DFT results

r2SCAN+rVV10 run on La₅IrS₄ (I4/mmm) finished: ε″ (interband, 0.5 eV) = 59, ε″ (interband, 0.75 eV) = 26, ε″ (interband, 1 eV) = 14, ε″ (interband, 1.25 eV) = 7.2, ε″ (interband, 1.5 eV) = 7.0, ε″ (interband, 2 eV) = 4.6
r2SCAN+rVV10 run on LaSe₂ (I4/mmm) finished: ε″ (interband, 0.5 eV) = 0.89, ε″ (interband, 0.75 eV) = 1.2, ε″ (interband, 1 eV) = 7.1, ε″ (interband, 1.25 eV) = 2.7, ε″ (interband, 1.5 eV) = 1.8, ε″ (interband, 2 eV) = 1.8
DFT (r2SCAN) run on Sr₂ScVO₆ (Fm3̄m) finished: stiffness coefficient c11 = 319 GPa, stiffness coefficient c12 = 98.3 GPa, stiffness coefficient c44 = 96.9 GPa
DFT (r2SCAN) run on NbIn (P2₁/m) finished: bare intraband plasma frequency ħω_p = 3.33 eV, minimum unscreened ħω_p over polarizations = 2.61 eV, lowest bulk plasmon energy = 14.87 eV, solar absorptivity of the opaque material = 45 %, luminous transmittance of a 10 nm thick film = 19 %, hyperbolic bandwidth = 0.00 eV